{"compound": "Rh₅Cr", "space_group": "Cmmm", "method": "r²SCAN", "density of states within about 0.2 eV of the Fermi level [states/eV per atom]": 0.939, "spin polarisation near the Fermi level [%]": 22.24, "shear modulus (Hill average) [GPa]": 151.3, "Young's modulus (Hill average) [GPa]": 375.4, "largest spin moment on one atom [μB]": 2.694, "Poisson's ratio (Hill average)": 0.240}
{"compound": "CdInAs₂", "space_group": "P2/m", "method": "optB88-vdW", "density of states within about 0.2 eV of the Fermi level [states/eV per atom]": 0.428, "mean Fermi velocity [10⁵ m/s]": 6.763}
{"compound": "AuInAs₂", "space_group": "P2/m", "method": "r²SCAN", "density of states within about 0.2 eV of the Fermi level [states/eV per atom]": 0.378, "Drude plasma energy (mean over directions) [eV]": 5.559, "resistivity times mean free path, ρλ (mean over directions) [10⁻¹⁶ Ω m²]": 14.92}
{"compound": "Nb", "space_group": "Fddd", "method": "PBEsol", "density of states within about 0.2 eV of the Fermi level [states/eV per atom]": 1.090, "mean Fermi velocity [10⁵ m/s]": 5.765}
{"compound": "WZr₂HfN₄", "space_group": "P2/m", "method": "rMS-RPBEl", "density of states within about 0.2 eV of the Fermi level [states/eV per atom]": 0.320}
{"compound": "MnP-type NiSi", "system": "[010] axis strained uniaxially by +0.75%", "method": "HSE06", "density of states within about 0.2 eV of the Fermi level [states/eV per atom]": 0.179, "energy relative to the unstrained cell [meV/atom]": 0.367, "uniaxial stress, positive in tension [GPa]": 1.141}
{"compound": "Fe", "space_group": "Fm3̄m", "system": "at 5 GPa", "method": "TPSS", "remark": "doubtful", "density of states within about 0.2 eV of the Fermi level [states/eV per atom]": 1.607, "mean Fermi velocity [10⁵ m/s]": 3.778}
{"compound": "CrMn2Ru", "space_group": "Fm-3m", "system": "on the lattice of CrMn2Ni", "method": "WC", "remark": "doubtful: a control may not isolate what it is meant to, or may not be quite as described", "density of states within about 0.2 eV of the Fermi level [states/eV per atom]": 0.728, "mean Fermi velocity [10⁵ m/s]": 2.147, "spin polarisation near the Fermi level [%]": 73.41, "largest spin moment on one atom [μB]": 2.895}
{"compound": "SrCaSi4", "space_group": "I-4m2", "method": "PBEsol", "density of states within about 0.2 eV of the Fermi level [states/eV per atom]": 0.280, "Drude plasma energy (mean over directions) [eV]": 3.844, "Drude plasma energy (in the basal plane) [eV]": 4.188, "Drude plasma energy (along c) [eV]": 3.042, "resistivity times mean free path, ρλ (mean over directions) [10⁻¹⁶ Ω m²]": 22.70, "resistivity times mean free path, ρλ (in the basal plane) [10⁻¹⁶ Ω m²]": 19.83}
{"compound": "GaV₂C", "space_group": "R3̄m", "method": "PBEsol", "density of states within about 0.2 eV of the Fermi level [states/eV per atom]": 0.599, "mean Fermi velocity [10⁵ m/s]": 3.235, "shear modulus (Hill average) [GPa]": 97.63, "Young's modulus (Hill average) [GPa]": 248.6, "elastic constant C11 [GPa]": 347.5, "elastic constant C12 [GPa]": 92.37}
{"compound": "A15 AuTa₃", "space_group": "Pm3̄n", "system": "(001)-plane biaxial strain: +1%", "method": "LDA", "density of states within about 0.2 eV of the Fermi level [states/eV per atom]": 1.456, "energy relative to the unstrained cell [meV/atom]": 4.480, "mean in-plane stress, positive in tension [GPa]": 4.632}
{"compound": "Pt₄GeSi", "space_group": "P4mm", "method": "vdW-DF3-opt2", "density of states within about 0.2 eV of the Fermi level [states/eV per atom]": 0.198}
{"compound": "Al₃CuNi₄", "space_group": "P4/mmm", "method": "r2SCAN+rVV10", "density of states within about 0.2 eV of the Fermi level [states/eV per atom]": 0.445}
{"compound": "Sc₃S₂", "space_group": "R3̄m", "system": "[112̄0]–[0001] shear strain: +4.5%", "method": "HSE12", "density of states within about 0.2 eV of the Fermi level [states/eV per atom]": 0.488, "energy relative to the unstrained cell [meV/atom]": 7.742, "shear stress [GPa]": 2.818}
{"compound": "SnCuSc", "space_group": "P6₃mc", "method": "HSE06", "density of states within about 0.2 eV of the Fermi level [states/eV per atom]": 0.125}
{"compound": "Al₅PdY₃", "space_group": "P6̄2m", "method": "rSCAN", "density of states within about 0.2 eV of the Fermi level [states/eV per atom]": 0.290}
{"compound": "CdPtSn2O6", "space_group": "Cmmm", "method": "r2SCAN+SOC", "density of states within about 0.2 eV of the Fermi level [states/eV per atom]": 0.067}
{"compound": "PtSb₂", "space_group": "Pnnm", "method": "r²SCAN", "density of states within about 0.2 eV of the Fermi level [states/eV per atom]": 0.205}
{"compound": "Al₂NiCo", "space_group": "P4/mmm", "method": "LDA", "density of states within about 0.2 eV of the Fermi level [states/eV per atom]": 0.573, "mean Fermi velocity [10⁵ m/s]": 3.662}
{"compound": "NiCr₂", "space_group": "Fmmm", "method": "mBEEF", "density of states within about 0.2 eV of the Fermi level [states/eV per atom]": 0.795, "mean Fermi velocity [10⁵ m/s]": 3.699}
{"compound": "IrRuCaAs₂", "space_group": "I4̄m2", "method": "LDA", "density of states within about 0.2 eV of the Fermi level [states/eV per atom]": 0.374}
{"compound": "Al₂Pt₂YMg", "space_group": "P3̄m1", "method": "PBEsol", "density of states within about 0.2 eV of the Fermi level [states/eV per atom]": 0.478, "shear modulus (Hill average) [GPa]": 46.83, "Young's modulus (Hill average) [GPa]": 123.4, "elastic constant C11 [GPa]": 221.6, "elastic constant C12 [GPa]": 106.9, "elastic constant C13 [GPa]": 71.82}
{"compound": "ZnAu₄Ge₂", "space_group": "P4/mmm", "method": "WC", "density of states within about 0.2 eV of the Fermi level [states/eV per atom]": 0.228}
{"compound": "InAu₂Ni", "space_group": "P4/mmm", "system": "at the lattice parameters of PdAu₂In", "method": "PBEsol+SOC", "density of states within about 0.2 eV of the Fermi level [states/eV per atom]": 0.607, "largest spin moment on one atom [μB]": 0.001}
{"compound": "Co₂TaAs₂", "space_group": "P3̄m1", "method": "optB86b-vdW", "density of states within about 0.2 eV of the Fermi level [states/eV per atom]": 0.670}
{"compound": "NiSc₂La", "space_group": "P4/mmm", "method": "HSE06", "density of states within about 0.2 eV of the Fermi level [states/eV per atom]": 0.856, "mean Fermi velocity [10⁵ m/s]": 3.977}
{"compound": "Au₂YGe₂", "space_group": "I4/mmm", "system": "at 9 GPa", "method": "TM", "density of states within about 0.2 eV of the Fermi level [states/eV per atom]": 0.217}
{"compound": "NiNbBaAs₂", "space_group": "I4̄m2", "method": "AM05", "density of states within about 0.2 eV of the Fermi level [states/eV per atom]": 0.785}
{"compound": "InZnRuZr", "space_group": "F4̄3m", "system": "at the lattice parameters of ZrCoZnIn", "method": "HSE06", "density of states within about 0.2 eV of the Fermi level [states/eV per atom]": 0.693, "mean Fermi velocity [10⁵ m/s]": 3.790}
{"compound": "Zn₆ZrMg", "space_group": "P4/mmm", "method": "r²SCAN", "density of states within about 0.2 eV of the Fermi level [states/eV per atom]": 0.516}
{"compound": "Al₃NiCoRu", "space_group": "P4mm", "system": "(001)-plane biaxial strain: +2%", "method": "HSE06", "density of states within about 0.2 eV of the Fermi level [states/eV per atom]": 0.198, "energy relative to the unstrained cell [meV/atom]": 11.55, "mean in-plane stress, positive in tension [GPa]": 7.553}
{"compound": "Al₂GaFe₃", "space_group": "P4/mmm", "system": "(001)-plane biaxial strain: -3.6%", "method": "AM05", "density of states within about 0.2 eV of the Fermi level [states/eV per atom]": 1.109, "spin polarisation near the Fermi level [%]": -70.88, "largest spin moment on one atom [μB]": 0.781, "energy relative to the unstrained cell [meV/atom]": 21.84, "mean in-plane stress, positive in tension [GPa]": -10.56}